DFT results

LiZn2InSeS3 in Pmn21, #31 | r2SCAN+rVV10 | cell volume per atom: 21.6 Å³ per atom
MgSe in P63/mmc, #194 | HSEsol | formation energy from the elements: -1.38 eV/atom; vs experiment: MgSe (rocksalt, Fm-3m): formation enthalpy -272.3 kJ/mol (298 K)